HfZrO4 [Cmmm] / r2SCAN (remark: without LO-TO splitting) / highest Γ-point phonon frequency: 796 1/cm
rhombohedral LaCuO3, -2.4% uniaxial strain along [0001] / r2SCAN / average transverse strain: 0.801 %
Ge3Si [P-4m2, tetragonal] / optPBE-vdW / V/N: 23.1 Å^3/atom
rhombohedral KNbO3 [R3m], -1.5% uniaxial strain along [1-100] / r2SCAN / theoretical bandgap energy: 2.52 eV
LaGaCO [R-3m, rhombohedral] / SevenNet-l3i5+D3(BJ) (machine-learned potential) / single-crystal elastic constant C44: 68.48 GPa / Poisson's ratio from the Hill-averaged bulk and shear moduli: 0.304 / polycrystalline longitudinal elastic wave velocity vl: 5.805 km/s / vt (polycrystal): 3.082 km/s / Debye temperature derived from elastic moduli: 411.9 K
ScAl2CNO [R-3m, rhombohedral] / LDA / formation energy: -1.85 eV per atom
Al3PSb2 [I-4m2, tetragonal], at 1.5 GPa / r2SCAN / lowest zone-center optical phonon frequency (negative if imaginary): 65.81 1/cm / average lattice thermal conductivity at 300 K: 33.07 W/mK / lattice thermal conductivity perpendicular to the c axis at 300 K: 36.46 W/mK / average κL at 300 K (isotopically pure): 33.75 W/mK
MgRhAgGa [F-43m] / r2SCAN+SOC / formation energy: -0.35 eV per atom
SiGe [P63mc], +1% biaxial strain in the (10-10) plane, other dimensions held / r2SCAN / lowest zone-center optical phonon frequency (negative if imaginary): 68.17 1/cm
IrNiSi [P42/mmc, tetragonal] / HSE06 / V/N: 13.4 Å^3/atom
CuAu-I-type PtMn, +0.75% biaxial strain in the (110) plane / optB88-vdW / magnetization M: 0.00 μB/atom
BaCuPF [P4/nmm, tetragonal] / HSE06 / formation energy: -1.84 eV per atom